Calculated properties

Nb2Co3Al (P4/mmm), +4.5% biaxial strain in the (110) plane / hybrid DFT (HSE06) / calculated band-gap energy 0.00 eV
C<sub>2</sub>H<sub>5</sub>Cl (P2<sub>1</sub>/c), external pressure of 3 GPa / HSE06+D3(BJ) / calculated band-gap energy 7.17 eV
Hf3ZrRu4 (Pmmm) / HISS / calculated band-gap energy 0.00 eV
CuInSe2 (R-3m), +3% biaxial strain in the (0001) plane / hybrid DFT (HSE06) / calculated band-gap energy 0.00 eV [expt.: unstrained CuInSe2 (chalcopyrite, I-42d): band gap = 1.01 eV (300 K)]
Cs<sub>3</sub>GeSb<sub>3</sub> (Cm) / hybrid DFT (HSE06) / calculated band-gap energy 0.42 eV
ordered Ba<sub>0.25</sub>Ca<sub>0.75</sub>S (P4/mmm) / RS-DDH / calculated band-gap energy 3.45 eV
In<sub>5</sub>GaSb<sub>6</sub> (C222) / DFT (r2SCAN) (remark: doubtful: the gap is so narrow that the bands may be crossed or inverted) / calculated band-gap energy 0.02 eV
Sc<sub>2</sub>MnCuSn<sub>4</sub> (Amm2) / DFT (LDA) / calculated band-gap energy 0.00 eV
Zr<sub>3</sub>W<sub>2</sub> (I4/mmm) / hybrid DFT (HSE06) / calculated band-gap energy 0.00 eV
Sr2SnTe3 (P-3m1) / SCAN / calculated band-gap energy 1.57 eV
Sc<sub>2</sub>TiCu (P4/mmm), uniaxial [001] strain of -1.5% / hybrid DFT (HSE06) / calculated band-gap energy 0.00 eV
La<sub>3</sub>Sc<sub>3</sub>P<sub>2</sub>As<sub>3</sub>Sb (Cm) / HSE12s / calculated band-gap energy 0.00 eV